Ce-substituted ZrO2 with the tetragonal P42/nmc structure and an Ce cation fraction of 6.25%, clamped to the polar phase's (111) plane at -2% biaxial strain, in its own lowest orientation, one quasi-random Zr30Ce2O64 cell / r²SCAN+rVV10 / average AIM (Bader) charge of Ce 2.42 e / average AIM (Bader) charge of Zr 2.69 e / average AIM (Bader) charge of O -1.34 e